free-standing (111) slab of polar orthorhombic (Pca21) ZrO2 with 6 cation layers, polar axis c, with 1 × (OH⁻ added on the positive face and H⁺ added on the negative face), doped with 1 La for Zr and 1 interstitial H per 46 Å² cell, dopants in the outermost cation layer at the polarization's negative face by PBEsol on r2SCAN+rVV10 geometries (remark: the same calculation in r2SCAN+rVV10 missed its lab check) → segregation energy from the film's middle (negative if favorable) -1.896 eV per La
free-standing (010) slab of polar orthorhombic (Pca21) Hf0.5Zr0.5O2 with 6 cation layers, polar axis c, Hf and Zr in alternate planes, 2×1 cell, bare, doped with 2 La for Hf and 1 O vacancy per 53 Å² cell, dopants in the outermost cation layer by PBEsol on r2SCAN+rVV10 geometries (remark: the same calculation in r2SCAN+rVV10 missed its lab check; includes a lasting rearrangement of the host; the doped film is only metastable with the dopants in the middle) → segregation energy from the film's middle (negative if favorable) -0.515 eV per La
a free-standing (101) film of 6 cation layers cut from anatase (I41/amd) TiO2, 2×1 cell, bare, doped with 2 La for Ti and 1 O vacancy per 39 Å² cell, dopants in the outermost cation layer by r2SCAN on r2SCAN+rVV10 geometries (remark: the same calculation in r2SCAN+rVV10 missed its lab check) → segregation energy from the film's middle (negative if favorable) -0.121 eV per La
(10-10)-cut slab of B4 (wurtzite, P63mc) AlN with 6 cationic layers and vacuum on both sides, 3×2 lateral cell (92 Å²), no adsorbates, 1 substitutional La at Al sites, dopants in the subsurface cation layer by one-shot HSE06 on r2SCAN+rVV10 orbitals and geometries (remark: the same calculation in r2SCAN+rVV10 missed its lab check) → segregation energy from the film's middle (negative if favorable) -0.796 eV per La